Calculated properties

Within DFT-PBEsol, the cadmium magnesium telluride Cd$_{5}$Mg$_{2}$Te$_{7}$ in R3m (uniaxial ε_[0001] = -2.4%, ε$_{⊥}$ = 0) is found to have a directional harmonic mean hole mass ⟨1/m$_{h}$*⟩⁻¹ of 0.230 m0, a strain energy of 4.043 meV per atom and a uniaxial stress σ (positive in tension) of -1.555 GPa.
Within MACE-MPA-0 (machine-learned potential), the magnesium yttrium oxide Mg$_{2}$Y$_{2}$O$_{5}$ in P6$_{3}$/mmc (remark: without LO-TO splitting) is found to have a top zone-centre optical mode of 617 cm^-1.
the potassium indium scandium iodide K$_{2}$InScI$_{6}$ in R3 was studied in hybrid DFT (HSE06), where its computed bandgap energy equals 2.9 eV.
Within rVV10, W₂ReS₃Se₃ in Cm, no. 8 is found to have a DOS near E$_{F}$ (about ±0.2 eV) of 0.550 states/eV per atom.
Hf$_{4}$GaGeC$_{2}$ in P$\bar{6}$m2 was studied in DFT (r2SCAN), where its volume equals 16 A^3/atom.
Ba6MgCu in I4/mmm was studied in r2SCAN+SOC, where its formation energy equals 0.1 eV atom⁻¹.
ordered CdS$_{0.375}$Se$_{0.5}$Te$_{0.125}$ in P4/mmm was studied in DFT-PBEsol, where its formation energy equals -0.4 eV atom⁻¹.
Within HSE06+D3(BJ), C10H18Br2N4S2Sn in P-1 (+2.4% uniaxial strain along [010]) (remark: doubtful: the cells may differ in a second way, such as a distortion that only some of them made, so their differences needn't come from the stated change) is found to have a computed lowest direct bandgap of 4.638 eV.
Within MS-PBEl, BaPbCu$_{2}$Se$_{2}$F$_{2}$ in P4mm (remark: doubtful: it includes the strain energy of another functional's geometry) is found to have a formation energy of -1.4 eV atom⁻¹.
SiO$_{2}$ in I$\bar{4}$2d (6 GPa) was studied in DFT-PBEsol (remark: doubtful), where its directional harmonic mean hole mass ⟨1/m$_{h}$*⟩⁻¹ equals 4.881 m0.
the barium copper arsenide BaCu$_{4}$As$_{2}$ in R$\bar{3}$m ((0001) plane strained biaxially by +1.6%) was studied in hybrid DFT (HSE06), where its computed bandgap energy equals 0.0 eV.
Pb$_{3}$Zn$_{2}$STe$_{4}$ in R3m was studied in PET-MAD-S 1.6 (machine-learned potential), where its formation energy equals -0.4 eV atom⁻¹.